crystal; case; functional; Wiberg bond order from V to the ligand's alcohol O; ligand carboxyl O–V Wiberg bond order; Wiberg bond index between vanadium and the oxo oxygen; lowest Wiberg index between vanadium and an aqua ligand; V–H₂O Wiberg bond order (highest value)
aqueous-phase [VO(C4H4O6)(H2O)3]; "distorted octahedral, doublet, ligand bound by 1 alcohol O and 1 carboxyl O, protonated at alcohol O and carboxyl O; ligand, in any protonation state: L-tartrate"; ωB97M-V/SMD//B3LYP-D4 with no outer waters; 0.58; 0.46; 2.01; 0.15; 0.28